First-principles data

Crystal & Space group & Case & Functional & Remark & Smallest-magnitude principal value of the ²⁹Si hyperfine tensor [MHz] & Median-magnitude eigenvalue of A(²⁹Si) [MHz] & ²⁹Si HF tensor principal value A$_{ii}$ (largest in magnitude) [MHz] \\
\hline
alpha-quartz SiO$_2$ & P3$_2$21, trigonal & S-Ga pair (S$_{\mathrm{O}}$–Ga$_{\mathrm{Si}}$), charge +2, spin 1/2, about C1 symmetry, nucleus: Si with 3 O at 1.58 to 1.60 Å and 1 S at 2.35 Å, 2.35 Å from the atom with the most spin & HSE & the isotropic part lacks core polarization & 18.8 & 19.5 & 21.6 \\
HfSiO4 & I41/amd & Si on Hf's site next to a vacancy of O, charge +1, spin 1/2, about Cs symmetry, nucleus: Si with 5 O at 1.69 to 1.98 Å and 1 Si at 2.54 Å, part of the defect, 4.28 Å from the atom with the most spin & HSE & this charge is never the stable one; the isotropic part lacks core polarization & 0.22 & 0.39 & -0.90 \\
N2 O1 Si2 & Cmc2$_1$, orthorhombic & substitutional Cr on the Si site, charge +1, spin 1/2, about C1 symmetry, nucleus: Si with 1 O at 1.61 Å and 3 N at 1.71 to 1.76 Å, 3.07 Å from the atom with the most spin & HSE & the isotropic part lacks core polarization & -10.7 & -11.2 & -13.8 \\
diamond cubic Si & Fd-3m & interstitial Ti, charge 0, spin 1, about C3v symmetry, nucleus: Si with 4 Si at 2.36 Å, 5.96 Å from the atom with the most spin, mean of 3 alike & HSE & the ground state is unsure; the isotropic part lacks core polarization & 5.52 & 5.73 & 5.82 \\
beta-Si$_3$N$_4$ & - & Ti-C pair (Ti$_{\mathrm{Si}}$–C$_{\mathrm{Si}}$), charge +1, spin 1/2, about C1 symmetry, nucleus: Si with 4 N at 1.72 to 1.73 Å, 1.72 Å from the atom with the most spin, the lower in isotropic coupling's size of 2 such & HSE & the isotropic part lacks core polarization & 29.2 & 30.4 & 31.9 \\
BN & F-43m & Si on B's site next to a vacancy of N, charge 0, spin 1, about C3v symmetry, nucleus: Si with 3 N at 1.85 Å and 3 B at 2.18 Å, part of the defect and with the most spin & HSE & the isotropic part lacks core polarization & 44.6 & 44.6 & 83.9 \\
4H-SiC & P6$_3$mc, hexagonal & C-Mg pair (C$_{\mathrm{i}}$–Mg$_{\mathrm{Si}}$), 4H polytype, charge -1, spin 1/2, on the quasi-cubic site of Si, about Cs symmetry, nucleus: Si with 4 C at 1.78 to 1.87 Å, 1.78 Å from the atom with the most spin, mean of 2 alike & HSE & the isotropic part lacks core polarization & -78.7 & -79.5 & -113 \\
m-ZrO$_2$ & - & O-Si pair (O$_{\mathrm{i}}$–Si$_{\mathrm{Zr}}$), charge +1, spin 1/2, about C1 symmetry, nucleus: Si with 6 O at 1.73 to 1.87 Å, part of the defect, 1.85 Å from the atom with the most spin & HSE & the isotropic part lacks core polarization & 15.1 & 16.2 & 16.5 \\